Calculated properties

| crystal | case | theory | remark | excess energy per surface area (mean of both faces, relative to the crystal and free H2O at 0 K) [J/m²] | energy relative to the bulk monoclinic (P21/c) phase and free H2O at 0 K [meV per cation] |
|---|---|---|---|---|---|
| a free-standing (001) film of 6 cation layers cut from polar orthorhombic (Pca21) HfO2 | polar axis c, 1×2 cell, with 3 × (OH⁻ added on the positive face and H⁺ added on the negative face) per 52 Å² cell | HSE06 on r2SCAN+rVV10 geometries | not checked against measurements; includes the effect of the field from its faces' net charge | 0.804 | 291.6 |